Simulation summary

Task: estimate the HSE06 hybrid DFT result for MgSiAsP in I2_12_12_1, orthorhombic (carriers: electrons).
Answer: smallest HSE06 direct gap between the first and second conduction bands near the band edge (up to 5 eV) 1.08 eV

Task: estimate the HSE06 hybrid DFT result for Sr2InTaO6 in P21/c.
Answer: smallest HSE06 direct gap between the first and second conduction bands near the band edge (up to 5 eV) 0.04 eV

Task: estimate the HSE06 hybrid DFT result for pseudobrookite magnesium dititanate.
Answer: smallest HSE06 direct gap between the first and second conduction bands near the band edge (up to 5 eV) 0.14 eV

Task: estimate the HSE06 hybrid DFT result for Mg2InTaO6 in R3, rhombohedral.
Answer: smallest HSE06 direct gap between the first and second conduction bands near the band edge (up to 5 eV) 0.79 eV

Q: What does HSE06 hybrid DFT give for hexagonal InGaO3?
A: The smallest HSE06 direct gap between the first and second conduction bands near the band edge (up to 5 eV) is 1.88 eV.

Task: estimate the HSE06 hybrid DFT result for InGaN2 in I-42d, tetragonal.
Answer: smallest HSE06 direct gap between the first and second conduction bands near the band edge (up to 5 eV) 2.43 eV

Q: What does HSE06 hybrid DFT give for LuGa(BO3)2 in R-3, rhombohedral?
A: The smallest HSE06 direct gap between the first and second conduction bands near the band edge (up to 5 eV) is 1.50 eV.

Task: estimate the HSE06 hybrid DFT result for langasite-type La3Ga5ZrO14.
Answer: smallest HSE06 direct gap between the first and second conduction bands near the band edge (up to 5 eV) 1.05 eV

Task: estimate the HSE06 hybrid DFT result for dolomite-type BaSn(BO3)2.
Answer: smallest HSE06 direct gap between the first and second conduction bands near the band edge (up to 5 eV) 2.14 eV

Task: estimate the HSE06 hybrid DFT result for Mg2VN3 in Cmc2_1, orthorhombic.
Answer: smallest HSE06 direct gap between the first and second conduction bands near the band edge (up to 5 eV) 0.18 eV

Q: What does HSE06 hybrid DFT give for YBi15O24 in Pm, monoclinic?
A: The smallest HSE06 direct gap between the first and second conduction bands near the band edge (up to 5 eV) is 0.48 eV.

Q: What does HSE06 hybrid DFT give for Hf3SnO8 in P2?
A: The smallest HSE06 direct gap between the first and second conduction bands near the band edge (up to 5 eV) is 1.11 eV.